First-principles data

CoSnSb$_2$ [R3m, no. 160]
functional: PET-OMat-S (machine-learned potential)
arithmetic mean of the Voigt and Reuss shear moduli: 5.63 GPa
modulus of elasticity (Hill average): 16.27 GPa
single-crystal elastic constant C11: 66.80 GPa
single-crystal elastic constant C12: 48.28 GPa
single-crystal elastic constant C13: 36.68 GPa
single-crystal elastic constant C33: 61.71 GPa

Co$_2$Fe$_2$Ni [I4mm, no. 107]
functional: PET-OMat-S (machine-learned potential)
arithmetic mean of the Voigt and Reuss shear moduli: 48.70 GPa
modulus of elasticity (Hill average): 133.2 GPa

HgCu7S6Te2 [P3m1]
functional: SevenNet-0 (machine-learned potential)
arithmetic mean of the Voigt and Reuss shear moduli: 9.15 GPa
modulus of elasticity (Hill average): 26.35 GPa
single-crystal elastic constant C11: 79.65 GPa
single-crystal elastic constant C12: 68.18 GPa
single-crystal elastic constant C13: 62.08 GPa
single-crystal elastic constant C33: 109.0 GPa

Al$_2$TaBiO$_8$ [P2, no. 3]
functional: PET-OMAD-S (machine-learned potential)
arithmetic mean of the Voigt and Reuss shear moduli: 86.91 GPa
modulus of elasticity (Hill average): 225.3 GPa
Poisson's ratio (Voigt–Reuss–Hill average): 0.296
longitudinal sound velocity v$_l$ (polycrystalline): 6.296 km s⁻¹
polycrystalline transverse sound velocity: 3.386 km s⁻¹
θ$_D$ from elastic constants: 515.0 K